DFT results

Calculations on orthorhombic ClF6NO2 (Cmc21, #36) with r2SCAN+rVV10 yield a theoretical density of 2.45 g cm⁻³, a decomposition energy ΔE_d (compound minus competing phases) of 5 meV/atom and a cohesive energy per atom of 2.35 eV per atom.
With DFT (PBE), we obtain for PaPtP (P-6m2) a theoretical density of 13.26 g cm⁻³, a decomposition energy ΔE_d (compound minus competing phases) of -14 meV/atom, a cohesive energy per atom of 6.48 eV per atom and a DOS at E_F of 0.52 per eV per atom.
Calculations on orthorhombic O4SnTi (Cmmm, #65) with r2SCAN meta-GGA yield a theoretical density of 5.67 g cm⁻³, a decomposition energy ΔE_d (compound minus competing phases) of 33 meV/atom and a cohesive energy per atom of 5.78 eV per atom.
When LiTaO3 (R3c) is measured, the density is 7.45 g/cm³ (3m, single crystal). With r2SCAN meta-GGA, we obtain for ferroelectric lithium tantalate (R3c, #161) a theoretical density of 7.45 g cm⁻³, a decomposition energy ΔE_d (compound minus competing phases) of -38 meV/atom and a cohesive energy per atom of 6.56 eV per atom.
Calculations on cubic Cl6CrCs2 (Fm-3m, #225) with r2SCAN+U yield a theoretical density of 3.25 g cm⁻³ and a decomposition energy ΔE_d (compound minus competing phases) of 59 meV/atom.
Calculations on hexagonal IrMgTh (P-62m, #189) with r2SCAN meta-GGA yield a theoretical density of 11.37 g cm⁻³, a cohesive energy per atom of 5.67 eV per atom and a DOS at E_F of 0.802 per eV per atom.
Calculations on cubic PdSeTe (P213, #198) with r2SCAN meta-GGA yield a theoretical density of 7.68 g cm⁻³, a cohesive energy per atom of 3.26 eV per atom and a DOS at E_F of 0.593 per eV per atom.
With r2SCAN meta-GGA, we obtain for rhombohedral barium selenite (R3m, #160) a theoretical density of 5.23 g cm⁻³, a decomposition energy ΔE_d (compound minus competing phases) of 84 meV/atom and a cohesive energy per atom of 4.60 eV per atom.
Measurements on LiP (P21/c) find a density of 2.022 g/cm³ (LiAs type, single crystal, X-ray density, X-ray diffraction). Calculations on monoclinic lithium monophosphide (P21/c, #14) with r2SCAN meta-GGA yield a theoretical density of 2.01 g cm⁻³, a decomposition energy ΔE_d (compound minus competing phases) of -8 meV/atom and a cohesive energy per atom of 3.09 eV per atom.
With r2SCAN meta-GGA, we obtain for Li2CoH4 (I4/mmm) a theoretical density of 2.57 g cm⁻³, a decomposition energy ΔE_d (compound minus competing phases) of 33 meV/atom, a cohesive energy per atom of 2.80 eV per atom and a DOS at E_F of 0.10 per eV per atom.
Calculations on trigonal AcAlGaH (P3m1, #156) with r2SCAN meta-GGA yield a theoretical density of 6.77 g cm⁻³, a decomposition energy ΔE_d (compound minus competing phases) of -42 meV/atom and a cohesive energy per atom of 3.71 eV per atom.
With vdW-DF-cx, we obtain for monoclinic Ge5I2Te4 (C2, #5) a theoretical density of 5.92 g cm⁻³ and a decomposition energy ΔE_d (compound minus competing phases) of 15 meV/atom.
Calculations on Na2PtSe2 (Cmc21) with r2SCAN+rVV10 yield a theoretical density of 6.01 g cm⁻³, a decomposition energy ΔE_d (compound minus competing phases) of -27 meV/atom and a cohesive energy per atom of 3.70 eV per atom.
Experiment gives La2O2S (P-3m1) a density of 5.77 g/cm³. With r2SCAN meta-GGA, we obtain for hexagonal La2O2S (P-3m1) a theoretical density of 5.72 g cm⁻³, a decomposition energy ΔE_d (compound minus competing phases) of -121 meV/atom and a cohesive energy per atom of 6.76 eV per atom.
Calculations on Cs2GeSbAs (Pbam) with r2SCAN+rVV10 yield a theoretical density of 4.47 g cm⁻³, a decomposition energy ΔE_d (compound minus competing phases) of 26 meV/atom and a cohesive energy per atom of 2.80 eV per atom.
Calculations on trigonal thorium tungstate (P-3m1, #164) with r2SCAN meta-GGA yield a theoretical density of 6.52 g cm⁻³, a decomposition energy ΔE_d (compound minus competing phases) of 62 meV/atom and a cohesive energy per atom of 6.82 eV per atom.
Calculations on SrMgCd3 (I-4m2) with r2SCAN meta-GGA yield a theoretical density of 5.54 g cm⁻³, a decomposition energy ΔE_d (compound minus competing phases) of 37 meV/atom, a cohesive energy per atom of 1.60 eV per atom and a DOS at E_F of 0.54 per eV per atom.
With r2SCAN meta-GGA, we obtain for tetragonal aluminum vanadate (I-4, #82) a theoretical density of 1.93 g cm⁻³, a decomposition energy ΔE_d (compound minus competing phases) of 39 meV/atom and a cohesive energy per atom of 6.09 eV per atom.
With r2SCAN meta-GGA, we obtain for ScTi4C2N3 (R-3m) a theoretical density of 4.99 g cm⁻³, a cohesive energy per atom of 6.87 eV per atom and a DOS at E_F of 0.254 per eV per atom.
With r2SCAN meta-GGA, we obtain for cubic Ni3Sb4Ti3 (I-43d, #220) a theoretical density of 7.68 g cm⁻³ and a cohesive energy per atom of 4.25 eV per atom.
With DFT (PBEsol), we obtain for NiAs-type PtSb a theoretical density of 12.77 g cm⁻³ and a DOS at E_F of 0.46 per eV per atom.
In the lab, MoB2 (P6/mmm) shows a density of 7.78 g/cm³ (hexagonal, theoretical density) and a cohesive energy of 6.55 eV per atom (hexagonal, atomization energy from thermochemical data at 298 K). Calculations on AlB2-type molybdenum diboride with r2SCAN meta-GGA yield a theoretical density of 7.45 g cm⁻³, a decomposition energy ΔE_d (compound minus competing phases) of 178 meV/atom, a cohesive energy per atom of 6.28 eV per atom and a DOS at E_F of 0.49 per eV per atom.
When BN (P63/mmc) is measured, the density is 2.18 g/cm³ (hexagonal (h-BN)) and the cohesive energy is 6.6 eV per atom (hexagonal). Calculations on hexagonal boron nitride (P63/mmc, #194) with r2SCAN meta-GGA yield a theoretical density of 2.21 g cm⁻³, a decomposition energy ΔE_d (compound minus competing phases) of -1242 meV/atom and a cohesive energy per atom of 6.87 eV per atom.
With r2SCAN meta-GGA, we obtain for elpasolite K2NaScF6 (Fm-3m) a theoretical density of 2.88 g cm⁻³, a decomposition energy ΔE_d (compound minus competing phases) of -27 meV/atom and a cohesive energy per atom of 4.79 eV per atom.